According to r2SCAN+D3(BJ), a neutral selenium-site vacancy in ZrNbSe2Te2 (P2/m) (24-atom host supercell) has a mean radial displacement of the defect's first coordination shell (positive outward) of 0.433 Å and a max. displacement of host atoms of 0.482 Å. According to DFT-r2SCAN, a neutral Pd vacancy (next to 8 Pd and 4 Zr) in ZrPd6Ga (P4/mmm) (32-atom cell) has a mean radial displacement of the defect's first coordination shell (positive outward) of -0.040 Å and a max. displacement of host atoms of 0.046 Å. According to DFT-r2SCAN, neutral platinum on the palladium site (11-fold site) in Pt2Pd7 (P-62m) (27-atom host supercell) has a mean radial displacement of the defect's first coordination shell (positive outward) of -0.004 Å and a max. displacement of host atoms of 0.014 Å. According to DFT-r2SCAN, a neutral phosphorus-site vacancy in Sc7P3 (P6_3mc) (40-atom host supercell) has a mean radial displacement of the defect's first coordination shell (positive outward) of -0.030 Å and a max. displacement of host atoms of 0.188 Å.